crystal  space group  method  result
NaC₆O₂Br₄  P2₁/c  r2SCAN+rVV10  Pugh ratio (K/G) 1.61; longitudinal sound velocity 3.16 km s⁻¹; transverse acoustic velocity 1.84 km s⁻¹; average sound velocity 2.04 km s⁻¹; TD 234 K; minimum lattice thermal conductivity 0.57 W m-1 K-1
NaAgBe₂Cl₆  C2/c  DFT (r2SCAN)  energy spacing of the two uppermost valence bands 0.00 eV